Calculated properties

TiCuNiAl in F-43m
functional: WC
density of states N(E) averaged over approximately EF ± 0.4 eV: 0.527 states/eV per atom

Ag7 Sn1 in No. 225, neutral antisite tin on the silver sublattice (next to 10 Ag and 2 Sn), periodic cell with 32 atoms
functional: r²SCAN+rVV10+SOC
density of states N(E) averaged over approximately EF ± 0.4 eV: 0.272 states/eV per atom

Hf3Zr4TiN8 in Cm, neutral Zr vacancy (site 3 of 4), 48-atom cell
functional: PBEsol
density of states N(E) averaged over approximately EF ± 0.4 eV: 0.304 states/eV per atom

Ge3 Mo4 Si5 in No. 99, neutral silicon vacancy (site 2 of 5), periodic cell with 48 atoms
functional: HSE06
density of states N(E) averaged over approximately EF ± 0.4 eV: 0.218 states/eV per atom

O5 Ru1 W1 in No. 51, neutral oxygen vacancy (next to 2 Ru), periodic cell with 28 atoms
functional: HSE06
density of states N(E) averaged over approximately EF ± 0.4 eV: 0.225 states/eV per atom

Mo8 Nb2 W1 in No. 12
functional: r²SCAN+SOC
density of states N(E) averaged over approximately EF ± 0.4 eV: 0.494 states/eV per atom

ErPt2 Laves phase, zirconium atom occupying an erbium lattice site, 1/8 substitution
functional: OFR2
remark: not the ground state; doubtful
density of states N(E) averaged over approximately EF ± 0.4 eV: 1.589 states/eV per atom
total spin moment ms of the cell: 18.71 Bohr magnetons

Ir1 Pd4 Pt5 Si5 in No. 5, middle pair
functional: r²SCAN+SOC
density of states N(E) averaged over approximately EF ± 0.4 eV: 0.314 states/eV per atom

Ca1 In1 Mg1 in No. 139, cadmium atom occupying a magnesium lattice site, 1/10 substitution
functional: r2SCAN
density of states N(E) averaged over approximately EF ± 0.4 eV: 0.561 states/eV per atom

Al1 Bi8 Pt7 Yb8 in No. 115, long dopant–dopant distance
functional: PBEsol
remark: doubtful: two programs disagree under PBEsol
density of states N(E) averaged over approximately EF ± 0.4 eV: 5.384 states/eV per atom

Ge2 Hf1 Zr1 in No. 166
functional: r²SCAN+SOC
density of states N(E) averaged over approximately EF ± 0.4 eV: 0.212 states/eV per atom

Cl4 O1 Ru1 Tl1, neutral thallium vacancy in a sheet, periodic cell with 28 atoms
functional: rMS-RPBEl
density of states N(E) averaged over approximately EF ± 0.4 eV: 0.461 states/eV per atom